{"formula": "Mg segregated at the Σ3 (111)[1-10] symmetric tilt grain boundary in fcc Cu", "case": "Γ = 1/0.66 atoms/nm²", "xc": "r²SCAN", "remark": "not checked against measurements", "energy change on moving the solute from a substitutional site in bulk Cu to its most stable site on either fracture surface [eV]": -0.60}